formula; space group; case; functional; remark; result
Ti4GaSn; P-6m2; -; Meep, on r2SCAN+rVV10; -; "wire-grid extinction ratio at 193 nm 24.1 dB; wire-grid transmittance at 193 nm 30 %"
Ti2HfN4; Fd-3m, no. 227; -; r2SCAN; -; volume 11.6 Å³ per atom
Sn2P2Se6; Pc; (10-2) surface; r2SCAN+rVV10; -; surface energy 0.29 J/m²
La4N3F (130); Cmmm, no. 65; -; r2SCAN; -; surface energy 0.91 J/m²
Ni2SrP4 (012); Fddd, no. 70; no spin; r2SCAN; -; surface energy 0.91 J/m²
AuY2Te; Cmcm, no. 63; -; Boltzmann equation in the hybrid HSE06; "without scattering by electrons; metallic, and in good metals electrons carry most of the heat; the lattice part leaves out scattering by electrons, so may be too high"; "ratio of the best direction's lattice thermal conductivity to the worst's at 300 K by the Boltzmann equation in HSE06 3.25; lattice thermal conductivity in its worst direction at 300 K by the Boltzmann equation in HSE06 1.79 W/(m K); mean lattice thermal conductivity in HSE06 at 300 K 4 W/(m K)"
PtZn2Ga; F-43m; -; r2SCAN; -; magnetic moment 0.00 μB per atom
ZrMgO3; R-3, no. 148; -; derived from first-order quasi-harmonic phonons in HSE06 (with r2SCAN's k-mesh correction); -; mismatch between 17 × 10⁻⁶/K and the mean linear thermal expansion at 300 K by HSE06 8.32 10⁻⁶/K
Ta2MgN3; P6_3/mcm, no. 193; -; r2SCAN; -; formation energy -1.40 eV per atom
Bi2O5S; P1, no. 1; -; HSE06; -; calculated least direct gap 3.82 eV
AlZnAsS; Pca2_1, no. 29; -; r2SCANh; -; "electronic permittivity 6.49; lowest optical vibration at Γ 74 cm⁻¹; highest vibration at Γ, with the longitudinal shift 428 cm⁻¹"
PrGeO (10-11); R-3m, no. 166; -; r2SCAN+rVV10; may be polar; surface energy 1.15 J/m²